PBEsol on rescaled r2SCAN geometries predicts that a freestanding 0.57-nm-diameter nanowire oriented along the [100] direction of cubic osmium monosilicide [Pm$\bar{3}$m] (6-atom Os$_3$Si$_3$ repeat unit) (remark: functionals differ widely on its moments; its moments gain little, and may vanish with more k-points) has a g(E$_F$), electronic density of states per atom at the Fermi level of 0.799 states/(eV atom).

DFT-r2SCAN predicts that a free-standing 1.18 nm thick (001) film of W2N [I41/amd] (18 atomic layers, both faces W-terminated and cut 0.14 Å above the next N layer) has a g(E$_F$), electronic density of states per atom at the Fermi level of 0.580 states/(eV atom).

r2SCAN on PBEsol geometries gives random substitution of aluminum by chlorine in cubic scandium trialuminide [Pm$\bar{3}$m] (concentration 4% on the aluminum sublattice, 2.9 per 100 sites overall) a g(E$_F$), electronic density of states per atom at the Fermi level of 0.33 states/(eV atom).

LDA on PBEsol geometries predicts that randomly placed F atoms on Ir sites in IrAl [Pm-3m] (6.1 per 100 lattice sites, or 12% of the Ir sites) (remark: many defects may have changed form on relaxing; not fully relaxed) has a g(E$_F$), electronic density of states per atom at the Fermi level of 0.18 states/(eV atom).

PBEsol on rescaled r2SCAN geometries predicts that a suspended (110)-oriented film, 1.06 nm in thickness, of cubic OsAl [Pm$\bar{3}$m] (number of atomic layers N = 5) has a g(E$_F$), electronic density of states per atom at the Fermi level of 0.939 states/(eV atom).

LDA on PBEsol geometries gives random substitution of aluminum by magnesium in cubic rhodium aluminide [Pm$\bar{3}$m] (concentration 12% on the aluminum sublattice, 6.1 per 100 sites overall) a g(E$_F$), electronic density of states per atom at the Fermi level of 0.13 states/(eV atom).

DFT-r2SCAN predicts that a freestanding 2.1-nm-diameter nanowire oriented along the [100] direction of cubic PtAl [P2$_1$3] (116-atom Al$_{58}$Pt$_{58}$ repeat unit) has a g(E$_F$), electronic density of states per atom at the Fermi level of 0.339 states/(eV atom).

DFT-PBEsol predicts that a suspended (110)-oriented film, 1.1 nm in thickness, of cubic cobalt [Fm$\bar{3}$m] (number of atomic layers N = 9) (remark: a lower magnetic state may have been missed) has a g(E$_F$), electronic density of states per atom at the Fermi level of 1.18 states/(eV atom).

DFT-PBEsol gives randomly placed Sb atoms on Ta sites in Ta [Im-3m] (12.0 per 100 lattice sites) a g(E$_F$), electronic density of states per atom at the Fermi level of 0.93 states/(eV atom).

r2SCAN on PBEsol geometries predicts that random substitution of copper by tantalum in cubic copper [Fm$\bar{3}$m] (defect-to-lattice-site ratio 2.9:100) has a g(E$_F$), electronic density of states per atom at the Fermi level of 0.33 states/(eV atom).

RPBE on rescaled PBEsol geometries gives a freestanding 0.47-nm-diameter nanowire oriented along the [111] direction of cubic nickel [Fm$\bar{3}$m] (periodic cell containing 10 atoms) (remark: a lower magnetic state may have been missed) a g(E$_F$), electronic density of states per atom at the Fermi level of 1.36 states/(eV atom).

DFT-r2SCAN gives a suspended (001)-oriented film, 1.17 nm in thickness, of tetragonal molybdenum disilicide [I4/mmm] (slab of 9 atomic layers cleaved to leave Si 1.29 Å above the underlying Mo plane on each face, upper face carrying an ordered array of 9.7 N adatoms per nm²) a DOS(E$_F$) normalised by the number of atoms in the conductor of 0.340 states/(eV atom).